## bare Ru(0001) slab, reaction BuSH → SBu* + H* (by S-H scission; BuSH = butanethiol), surface cell area 1.01 nm²
rev-vdW-DF2//r²SCAN+rVV10 results
remark: r2SCAN+rVV10 missed its lab check on barriers
activation barrier (from the adsorbed state): 0.13 eV
transition-state energy (relative to the separated reactants): -1.64 eV

## polar dissociation of an isolated RuI(CO)4 molecule to Ru(CO)4⁺ and I⁻ by electron impact
ωB97M-V//ωB97X-D3(BJ) results
remark: not checked against measurements; far from the other functionals
thermochemical threshold energy at 0 K: 6.16 eV

## amorphous Al2O3 with 7.2 OH per nm², surface O atom (bonded to H and Al, and to Si of the adsorbate; 0.5 Å below the adsorbate-free surface's top heavy atom) beside intact adsorbed SiBr4, coverage 0.90 per nm²
r²SCAN ΔSCF on r²SCAN+rVV10 geometries results
remark: its lab check passed, but had no case like this; one small patch, and a learned potential made the glass; the surface is metastable, as it has a lower form; at best metastable, as a reacted form is lower
core-level O 1s binding energy (from the vacuum level of the adsorbate-free surface, calibrated to one measured line): 538.32 eV
core-level O 1s binding-energy shift (relative to the substrate's own line): 2.28 eV
initial-state part of the O 1s shift (relative to the substrate's own line): 2.00 eV
final-state (screening) part of the O 1s shift (relative to the substrate's own line): 0.28 eV

## rutile TiO2 with 2 Lu for Ti and 1 O vacancy in 16 formula units, lowest arrangement found, stress-free, space group P1, the ideal rutile cell's axes a ≤ b
DFT-PBEsol results
remark: not checked against measurements; the rutile cell can't hold a distortion that may lower it; undoped rutile TiO2 comes out much too soft; includes local shifts around the defects
mean polar displacement of Ti along a: 0.049 Å
mean polar displacement of Ti along b: 0.049 Å
mean polar displacement of Ti along c: 0.022 Å

## aqueous Ge(GeH3)(OH)2–H + H2O reaction (Ge–H cleavage, germanium cluster model), 3 additional explicit water molecules, pure water, associative mechanism
PBE0-D3(BJ)/SMD//B3LYP-D4 results
remark: this method missed its lab check
Gibbs energy of the reactant complex relative to the separated reactants (25 °C): 8.2 kJ/mol
Gibbs energy of the intermediate relative to the separated reactants (adduct, 25 °C): 96.2 kJ/mol
Gibbs energy of the second transition state relative to the separated reactants (Ge-H breaks and H transfer, 25 °C): 134.3 kJ/mol
Gibbs energy of the product complex relative to the separated reactants (25 °C): -0.4 kJ/mol

## InGaZnO4 in the amorphous state, Zn atom (neighbours O at 1.97, 2.02, 2.03 and 2.21 Å; H at 1.75 Å; nearest metal Zn at 2.85 Å; 1.75 Å from the defect) at interstitial H (charge -1; as H on metal; nearest metals Zn at 1.8 Å, In at 1.8 Å, In at 2.6 Å, In at 3.2 Å and Ga at 3.3 Å)
HSE06 ΔSCF on r²SCAN geometries results
remark: not checked against measurements; a learned potential made the glass; usually not the lowest form at this charge; includes a lasting rearrangement of the glass; without the cell's charged background, about 0.2 eV higher per unit of positive charge
core-level Zn 2p binding-energy shift (relative to its element's mean in the defect-free film): -0.09 eV

## third intermediate in the aqueous cleavage of the Si-O bond of Si(OSiH3)2(OH)-OH (a cluster model of SiO2) by HF with H3O⁺, 3 further explicit waters, etchant at 1 mol/L, its parts already together, associative path; at this point: adduct
B3LYP-D4/C-PCM results
Si-O distance (bond to the leaving group): 1.713 Å
Si-F distance (new bond): 1.684 Å
angle between the new bond and the bond to the leaving group: 90 degrees

## exchange reaction Ta(CH3)3Cl2(g) + BH3(g) → TaH(CH3)3Cl(g) + BH2Cl(g)
ωB97M-V//ωB97X-D3(BJ) results
remark: not checked against measurements
reaction enthalpy at 298 K: 80.2 kJ/mol
Gibbs energy of reaction at 100 °C and 1 bar: 71.4 kJ/mol
Gibbs energy of reaction at 200 °C and 1 bar: 68.1 kJ/mol
Gibbs energy of reaction at 300 °C and 1 bar: 64.6 kJ/mol
Gibbs energy of reaction at 400 °C and 1 bar: 61.0 kJ/mol

## gas-phase ion-pair formation e⁻ + Nb(NtBu)(NEt2) → Nb(NEt2)⁺ (rearranged) + NtBu⁻ + e⁻
r²SCAN-D4//ωB97X-D3(BJ) results
remark: not checked against measurements; a ground state's spin is unsure
thermochemical threshold energy at 0 K: 10.41 eV

## AlF3···SiH2Cl2 precursor complex on the gas-phase silylation pathway to Al(SiHCl2)F2 + HF, singlet state
PBE0-D3(BJ)//ωB97X-D3(BJ) results
remark: not checked against measurements
enthalpy at 298 K relative to the separated reactants: -58.6 kJ/mol

## aqueous-phase Si–Si bond scission by water (aided by HF) in the SiH(SiH3)2-SiH3 cluster model of Si, direct mechanism with no adduct intermediate, 3 additional explicit waters, etchant concentration 1 mol/L
r²SCAN-D4/SMD//B3LYP-D4 results
remark: this method missed its lab check; the change with temperature is unreliable
log10 of the Eyring rate per bond in s⁻¹ (80 °C, 1 mol/L of etchant): -10.5

## In(NH2)2 + Cl⁺ dissociation channel of isolated InCl(NH2)2⁺
ωB97M-V//ωB97X-D3(BJ) results
remark: not checked against measurements
dissociation energy at 0 K: 8.16 eV

## CoCl2* → CoCl* + Cl* on Al/Co-terminated CoAl(110)
harmonic transition-state theory on rev-vdW-DF2 results
remark: this method missed its lab check on barriers; the program warned about an electronic state; it probably has a faster way to split; no saddle was found on the path
log10 of the backward rate constant in s⁻¹ (300 °C, per site at unit coverages): 8.0

## bare TiN(100), ordered monolayer of the phosphonic acid C11H25O3P (R-PO(OH)2 → RPO3H* + ½ H2, R = undecyl)
BEEF-vdW on rev-vdW-DF2 geometries results
remark: not checked against measurements; a small difference, which magnifies errors
reaction energy per added molecule (on going from 3.20 to 3.74 per nm², negative if favourable): -3.0 eV
reaction energy per added molecule (on going from 3.74 to 4.48 per nm², negative if favourable): -3.5 eV

## β-Si3N4(0001) with 6.0 NH2 and 6.0 NH per nm², reaction N-Hf(C5H5)(NMe2)2* + NH3 → N-Hf(C5H5)(NH2)(NMe2)* + HNMe2 (co-reactant's ligand exchange; following N-H* + HfCp(NMe2)3 → N-Hf(C5H5)(NMe2)2* + HNMe2; the grafted Hf is bonded to one NH of the surface), 1.50 nm² cell
transition-state theory on HSE06-D3(BJ)//r²SCAN+rVV10 results
remark: r2SCAN+rVV10 missed its lab check on barriers
log10 of the rate of crossing the barrier in s⁻¹ (from the gas at 1 Torr, per free site, 100 °C): -3.7
log10 of the rate of crossing the barrier in s⁻¹ (from the gas at 1 Torr, per free site, 200 °C): -2.5
log10 of the rate of crossing the barrier in s⁻¹ (from the gas at 1 Torr, per free site, 300 °C): -1.7
log10 of the rate of crossing the barrier in s⁻¹ (from the gas at 1 Torr, per free site, 400 °C): -1.1
log10 of the rate constant of crossing the barrier in s⁻¹ (from the adsorbed state, 100 °C): 2.0
log10 of the rate constant of crossing the barrier in s⁻¹ (from the adsorbed state, 200 °C): 4.0

## cyclo[CH(SiCl3)CHCHCHCH] adsorbed on Si-terminated NiSi2(111)
rev-vdW-DF2 results
zero-point energy change on adsorption: 0.02 eV
net Bader charge on the adsorbate: -1.01 e
work function change on adsorption (one adsorbate per 1.15 nm²): -0.02 eV
highest harmonic wavenumber of the adsorbate: 3105 cm-1

## amorphous In-Ga-Zn oxide (In:Ga:Zn = 3:2:1), Zn atom (bonded to 5 O; 2.55 Å from the defect) at interstitial H (charge +1; as a hydroxyl; nearest metals Ga at 2.4 Å, Zn at 2.5 Å, Ga at 3.1 Å, In at 3.2 Å and Zn at 3.7 Å)
LAK on r²SCAN geometries results
remark: such values missed their lab check; a learned potential made the glass
quadrupole coupling C_Q of ⁶⁷Zn: 19.4 MHz

## zinc-blende InAs [F-43m], F on As's site, neutral, F relaxed off the site, like an interstitial beside a vacancy, 1e20 defects/cm³
PBEsol (partly with r²SCAN force constants) + T-matrix and Boltzmann transport results
remark: the same calculation in r2SCAN missed its lab check; the host's gap nearly or wholly closes in this functional; rough, as an atom is too loosely held to be harmonic
lattice thermal conductivity at 300 K (free paths limited by boundaries to 20 nm): 2.13 W/(m K)
lattice thermal conductivity at 300 K (free paths limited by boundaries to 100 nm): 3.35 W/(m K)
lattice thermal conductivity at 300 K (free paths limited by boundaries to 1000 nm): 4.91 W/(m K)

## monoclinic HfO2 [P21/c], C on O's site, threefold O site, charge -2
DFT-PBEsol results
on-site force constant of C (softest direction): 5.7 eV/Å²
on-site force constant of C (intermediate direction): 19.5 eV/Å²
on-site force constant of C (stiffest direction): 37.6 eV/Å²

## bare (110) face of RuAl, surface Ru atom (bonded to 6 Al and 4 Ru, and to Cl of the adsorbate; level with the adsorbate-free surface's top heavy atom; one of 2 alike) beside reacted MoCl5 (split into Cl4Mo (on Al and Ru) and Cl (on Al and Ru)), adsorption density 1.00 nm⁻²
RPBE ΔSCF on r²SCAN+rVV10 geometries results
remark: its lab check passed, but had no case like this; its calibration, in a metal, may not carry over; other products may be lower
core-level Ru 3d5/2 binding energy (from the Fermi level, calibrated to one measured line): 278.64 eV

## hydrogenated amorphous silicon carbonitride (a-SiCN:H, 39 at.% H, Si36N22C28H54 cell), reaction Si-N + HF → Si-F + H-N of one molecule with one Si-N bond, a single 1.73 Å bond taken as typical, Si under attack has 1 Si–H and 3 Si–N bonds, leaving N bridges 3 Si with angles of 100° and 131° to the attacked bond
r²SCAN on r²SCAN+rVV10 geometries results
remark: barely checked against measurements; the glass is a bond-switching model; probably about 0.2 eV too low, to judge by coupled cluster on molecules; the attacked bond doesn't fully break; a higher saddle may lie on the way
transition-state energy (relative to the free gas and the empty glass): 0.97 eV
activation barrier (from the molecule's lowest state beside the bond): 1.42 eV

## the reaction WOCl4* → WCl4* + O* on W(110)
rev-vdW-DF2 results
remark: this method missed its lab check; it probably has a faster way to split
activation barrier from the adsorbed reactant: 0.14 eV
energy of the transition state relative to the gas-phase reactant: -4.60 eV

## the gas-phase dissociative electron attachment e⁻ + WI6 → WI5⁻ + I
B2GP-PLYP-D3(BJ)//ωB97X-D3(BJ) results
remark: not checked against measurements; the neutral has a lower form
thermochemical threshold energy at 0 K: -2.17 eV

## amorphous In-Ga oxide (In:Ga = 1:2), Ga atom (bonded to 6 O; 2.55 Å from the defect) at interstitial H (charge -1; as a hydroxyl; nearest metals Ga at 2.3 Å, Ga at 2.5 Å, In at 2.7 Å, Ga at 2.9 Å and In at 3.1 Å)
HSE06 on r²SCAN geometries results
remark: such values missed their lab check; a learned potential made the glass; metals trap two of the electrons, and in HSE06 such forms are almost never as stable as charge +1
quadrupole coupling C_Q of ⁷¹Ga: 28.1 MHz